LAK run on GeSi3O8 [P321, No. 150], ordered P321 structure with 12% unlike-atom pairs (remark: doubtful: it includes the strain energy of another functional's geometry) finished: energy relative to the P3 order = -4.982 meV/atom